[HSE06-D3(BJ)//r²SCAN+rVV10] amorphous SiO2 with 4.1 OH/nm², reaction O-[C4H12NSi]* + HfI4 → O-HfI3* + [C4H12NSi]I at a full inhibitor layer of bis(dimethylamino)dimethylsilane (bound by SiMe2(NMe2)2 + H* → SiC4H12N* + C2H7N; 2.1 per nm²), 1.45 nm² cell (remark: not checked against measurements; one patch of a glass that a learned potential made; the slab has a lower form): transition-state energy (relative to the separated reactants) = 0.73 eV, activation barrier (from the adsorbed state) = 1.67 eV, reaction energy (from the separated reactants to the adsorbed products) = 0.28 eV, reaction energy (from the separated reactants to the separated products) = -0.05 eV